Formula & Space group & System & Method & Magnetic moment [μB/atom] & experimental value \\
\hline
TiO3 & P6_322, hexagonal & on the lattice of IrO3 & DFT (PBEsol) & 0.50 & - \\
magnetite (Fe3O4) & - & +3% uniaxial strain along [001], other dimensions held & hybrid DFT (HSE06) & 2.00 & unstrained Fe3O4 (inverse spinel, Fd-3m): saturation moment per atom 0.586 μB (low temperature) \\